Simulation summary

| Compound | Symmetry | Case | Theory | Result | measured |
|---|---|---|---|---|---|
| SnSi3C2Ge2 | Cm | +2% strain applied along the [100] axis | GGA-PBE | lattice parameter a 12.25 Å; b lattice parameter 3.616 Å; lattice parameter c 6.339 Å; crystal density 4.460 g/cm3; mean nearest-neighbour distance 2.094 Å; shortest center-to-vertex distance in the Si coordination polyhedron 1.888 Å | - |
| Cd4TeSSe2 | P3m1 | +3% biaxial strain in the (0001) plane | GGA-PBEsol | lattice parameter a 4.448 Å; lattice parameter c 27.46 Å; crystal density 5.415 g/cm3; mean nearest-neighbour distance 2.633 Å; shortest center-to-vertex distance in the Cd coordination polyhedron 2.531 Å; distance from cadmium to the furthest atom in its first coordination sphere 2.816 Å | - |
| MgGeSi2N4 | I-4 | external pressure of 8 GPa | r²SCAN | lattice parameter a 4.791 Å; lattice parameter c 7.575 Å; crystal density 3.994 g/cm3; mean nearest-neighbour distance 1.845 Å | - |
| Sr | Im-3m | - | GGA-PBE | lattice parameter a 4.751 Å; crystal density 2.713 g/cm3; mean nearest-neighbour distance 4.115 Å | a = 4.85 Å (γ, bcc, high-temperature phase, stable above 813 K), density 2.52 g/cm³ (γ, bcc, high-temperature phase, actual measurement temperature unclear) |